* Fe3Co, (010) film, about 8 Å thick ({110} on the underlying cubic axes), with Mn for the outermost Co: PBE average distance from each atom to its closest neighbor 2.430 Å, thickness d from the bottommost to the topmost atom 6.119 Å, nearest-neighbor distance between a substituted site and the rest of the film 2.497 Å
* W3S4Se2 [Cm], sheet, 2 layers: PBE+D3(BJ) hole effective mass (harmonic mean over directions) 0.971 m₀
* face-centered cubic aluminium, point defect Zn_{Al}, 1 in every 27 substituted: PBE N(E) within ~0.4 eV of E_F 0.371 states/eV per atom
* ordered Sc0.5Al0.5N [Cm], point defect Ge_{Al} (site 1 of 2), 1 in every 9 substituted: LAK (remark: doubtful: it includes the strain energy of another functional's geometry) energy of substitution 3.94 eV
* ordered TiW0.5Mo0.5Al6 [I4/mmm]: PBE N(E) within ~0.4 eV of E_F 0.336 states/eV per atom
* antifluorite dimagnesium germanide, (111)-oriented surface, 14.7 Å slab: HSE06@PBE ionization potential 3.47 eV
* PtSSe [C2/m], free-standing 2D crystal, 3-layer slab: rev-vdW-DF2 average distance from each atom to its closest neighbor 2.443 Å, thickness d from the bottommost to the topmost atom 12.80 Å, average interlayer distance d 5.084 Å
* SrPb [Cmcm], (010)-oriented surface, 6.1 Å slab: PBEsol workfunction 2.32 eV
* TiSi [Fm-3m]: r²SCAN N(E) within ~0.2 eV of E_F 0.246 states/eV per atom, Fermi-surface average of v_F 3.702 10⁵ m/s
* B2PN, free-standing 2D crystal: r²SCANh E_vac − E_CBM 2.71 eV
* R-niobia, (100)-oriented surface, 12.9 Å slab: PBEsol ionization potential 5.84 eV; vs experimental value: Nb2O5 (phase not stated): ionisation energy 7.79 eV
* vanadium(IV) oxide, thin film exposing the (100) face, approximately 11 Å thick, with S on the outermost O sites: WC N(E) within ~0.2 eV of E_F 0.443 states/eV per atom, spin polarization around the Fermi energy 84.95 %, maximum site-projected spin moment 1.263 Bohr magnetons
* ordered Si1.5Ge0.5C [C2], (100)-oriented surface, 5.1 Å slab: PBE surface energy 1.05 J/m^2
* ordered In0.5Al0.5N [P3m1], (11-20)-oriented surface, 6.6 Å slab: PBEsol surface energy 1.53 J/m^2
* Ni3TeO6 [R3], S substituting for Te, 1 in 4: PBEsol (remark: not the ground state) total spin moment m_s of the cell 24 Bohr magnetons, maximum site-projected spin moment 1.555 Bohr magnetons
* Si2AsP, sheet: PBE average distance from each atom to its closest neighbor 2.326 Å, thickness d from the bottommost to the topmost atom 4.799 Å, unit-cell parameter a 3.617 Å, b lattice parameter 20.96 Å, average bond length from Si to its 4 closest atoms 2.351 Å